First-principles data

A 2D slab of CrPS4 was studied in GGA-PBEsol, where its net magnetic moment μ equals 0.50 μB per atom.

Within GGA-PBE, the (110) surface of MnZn (space group Pm-3m) (4.2 Å film) (remark: not the ground state) is found to have a net magnetic moment μ of 1.75 μB per atom.

Within GGA-PBEsol, the (11-20) surface of hexagonal ClFTi (space group #194) (slab thickness = 8.1 Å) is found to have a net magnetic moment μ of 0.33 μB per atom.

Within rVV10, a 2D slab of monoclinic FeH4MnO4 (space group #10) (1L) (remark: not the ground state) is found to have a net magnetic moment μ of 0.91 μB per atom.

When MnBi (P63/mmc) is measured, the saturation moment per atom is 1.92 μB (NiAs type, low-temperature phase). MnBi (space group P63/mmc) was studied in LDA, where its net magnetic moment μ equals 1.70 μB per atom.

monoclinic B4CoMn3 (space group #6) was studied in GGA-PBEsol, where its net magnetic moment μ equals 0.69 μB per atom.

The (010) surface of Fe3Co (space group Cmmm) (5.9 Å film) was studied in GGA-PBEsol, where its net magnetic moment μ equals 2.40 μB per atom.

Within GGA-PBE, a film with its surfaces parallel to the (111) planes of Ni3Pt (ca. 8 Å thick, outermost platinum exchanged for manganese) is found to have a net magnetic moment μ of 1.01 μB per atom.